Calculated properties

Co$_{10}$Ni$_{5}$Pt in No. 71
functional: r2SCAN meta-GGA
formation energy: -0.03 eV/atom

ordered GaP$_{0.5}$As$_{0.5}$ in No. 11, (010) facet, 13.7 Å film
functional: r2SCAN meta-GGA
ionization energy: 5.07 eV

MnAgAl$_{2}$ in No. 123, (110) facet, 5.9 Å film
functional: MS-B86bl
remark: doubtful: it includes the strain energy of another functional's geometry
surface energy: 1.41 J/m2

Pd$_{2}$Au$_{2}$Al in No. 139, In on the Al site, 1 in 5
functional: r²SCAN+D3(BJ)
substitution energy: 1.29 eV

Ge$_{6}$SnTe$_{8}$ in No. 148, two-dimensional crystal, 1 layer
functional: r²SCAN+rVV10
electron affinity: 4.96 eV

Mg2Ga2AlVS6Se2 in Cm
functional: rSCAN
remark: doubtful: it includes the strain energy of another functional's geometry
formation energy: -1.11 eV/atom

Hf$_{6}$PtSe$_{2}$ in No. 189, (10$\bar{1}$0) facet, 12.8 Å film
functional: HISS
computed band gap: 0.00 eV

Sr$_{2}$Ag$_{2}$Ge in No. 15
functional: LDA (VWN)
density of states within about 0.2 eV of the Fermi level: 0.256 states/eV per atom

HfNb2Sn in P21/m, (010) surface, 7.2 Å film
functional: HSE06 hybrid DFT
density of states within about 0.2 eV of the Fermi level: 0.853 states/eV per atom

Hf3RhAu2Al3 in P-62m, (10-10) surface, 11.5 Å film
functional: vdW-DF-cx
remark: doubtful: it includes the strain energy of another functional's geometry
surface energy: 2.36 J/m2

Rb3Mn2Br7 in I4/mmm, (100) surface, 7.9 Å film
functional: r2SCAN meta-GGA
remark: not the ground state
electron affinity: 2.79 eV

Sc$_{2}$SnO$_{2}$ in No. 139
functional: DFT (PBEsol)
remark: without LO-TO splitting
highest zone-center phonon frequency: 623 cm-1